Computed values

Within r²SCAN, the (31-2) surface of Tm4ZrN5 (C2/m) is found to have an electron work function of 1.97 eV. FeB-type HfSi (Pnma) was studied in isotropic Eliashberg theory in r2SCAN, where its r2SCAN-based critical temperature within the isotropic Migdal–Eliashberg formalism equals 0.0 K. Within r²SCAN, As8Ga7In (F-43m, cubic) is found to have a strongest IR peak position of 259 cm^-1, an integrated intensity of the strongest infrared band of 2924 km/mol per formula unit, a volume-normalized sum of all IR mode intensities of 8.29 km/mol per Å³, a strongest IR peak intensity normalized to the sum of all IR intensities of 94 % and a maximum zone-center phonon frequency without the nonanalytic correction of 259 cm^-1. Within r²SCAN, Al5Se4Te4 (F-43m, cubic) is found to have an attenuation length at a wavelength of 30.4 nm from time-dependent DFT of 162.8 nm, an attenuation length at a wavelength of 58.4 nm from time-dependent DFT of 37.5 nm, a R(30.4 nm) from TDDFT of 0.08 % and a R(58.4 nm) from TDDFT of 4.7 %.